DFT results

According to DFT-r2SCAN, the (10-17) surface of V6Fe7 (R-3m) has a surface energy per unit area of 2.6 J m-2.